First-principles data

Calculations on As_Si-Pt_Si in Si (charge -1, spin 1, about C3v symmetry, nucleus: As with 3 Si at 2.37 Å and 1 Pt at 2.42 Å, part of the defect, 2.42 Å from the atom with the most spin) with DD-PBE0 on HSE06 geometries (remark: the ground state is unsure; sensitive to the k-mesh) yield a ⁷⁵As nuclear quadrupole coupling constant of -111 MHz and an atomic spin population (Voronoi partitioning) of 0.033 electrons.
Calculations on As on Ga's site in zinc-blende GaAs in F-43m (charge +1, spin 1/2, about Td symmetry, nucleus: As with 3 Ga at 2.47 to 2.48 Å and 1 As at 2.54 Å, with the most spin, mean of 4 alike) with DD-PBE0 on HSE06 geometries yield a ⁷⁵As nuclear quadrupole coupling constant of 123 MHz and an atomic spin population (Voronoi partitioning) of 0.151 electrons.